At the r2SCAN+rVV10 level, amorphous Ge41As28Te31 (remark: a learned potential made the glass; this method failed its lab check; its conductivities tend to be low) shows an AF thermal conductivity at 100 K of 0.163 W/m·K, an AF thermal conductivity at 150 K of 0.173 W/m·K, an AF thermal conductivity at 200 K of 0.177 W/m·K, an AF thermal conductivity at 250 K of 0.179 W/m·K, an AF thermal conductivity at 400 K of 0.181 W/m·K and an AF thermal conductivity at 500 K of 0.182 W/m·K.